When hexamethyldisilazane adsorbed on methylated amorphous SiO2 (a model of SiOCH), with 2.8 Si-CH3 and 1.4 OH per nm² (1.45 nm² cell) is calculated with transition-state theory on ωB97M-V//r2SCAN+rVV10 (remark: not checked against measurements; one patch of a glass that a learned potential made; the slab may have a lower form), the Arrhenius desorption activation energy of the intact molecule at 250 °C is 0.90 eV, the log10 of the rate constant for non-dissociative desorption in s⁻¹ at 150 °C is 8.0, the log10 of the rate constant for non-dissociative desorption in s⁻¹ at 250 °C is 10.1, the log10 of the rate constant for non-dissociative desorption in s⁻¹ at 350 °C is 11.5 and the log10 of the rate constant for non-dissociative desorption in s⁻¹ at 450 °C is 12.5.